Computed values

Compound & Space group & Case & Theory & Remark & Result \\
\hline
zinc-blende ZnS & F-43m & self-trapped hole & r2SCAN & no self-trapped carrier was found & polaron self-trapping energy 0.00 eV \\
Sr$_{3}$Ga$_{3}$SbSi$_{2}$O$_{14}$ & P321 & self-trapped hole polaron & r2SCAN & - & polaron self-trapping energy 1.07 eV; energy level above the valence band maximum 2.54 eV; distortion energy E$_{dist}$ 1.47 eV; hopping barrier 0.48 eV \\
strontium calcium oxide (Sr$_{2}$CaO$_{3}$) & P$\bar{3}$m1 & small electron polaron & r2SCAN & no self-trapped carrier was found & polaron self-trapping energy 0.00 eV \\
Li$_{8}$N$_{2}$Te & I4$_{1}$md & self-trapped hole polaron & r2SCAN & - & polaron self-trapping energy 0.24 eV; energy level above the valence band maximum 0.68 eV; distortion energy E$_{dist}$ 0.44 eV \\